DFT results

[r²SCAN] Ba2 Cu2 Mg3 in C2/m: nearest neighbours (Mg–Cu) = 2.79 Å, nearest neighbours (Ba–Cu) = 3.27 Å
[r2SCAN+U] B4 Ni3 O12 Pa1 in C2: nearest neighbours (B–O) = 1.33 Å, nearest neighbours (Ni–O) = 1.97 Å, nearest neighbours (Pa–O) = 2.22 Å